With DD-PBE0 on HSE06 geometries, we obtain for Fe_i–Al_Si in diamond cubic silicon (Fd-3m, cubic) (charge +1, spin 2, about Cs symmetry, nucleus: Si with 4 Si at 2.36 to 2.41 Å and 1 Fe at 2.73 Å, 2.73 Å from the atom with the most spin) (remark: the isotropic part lacks core polarization) an isotropic hyperfine constant a(²⁹Si) of -5.10 MHz and an anisotropic part b of the silicon-29 hyperfine interaction (where A∥ = a + 2b) of -1.39 MHz.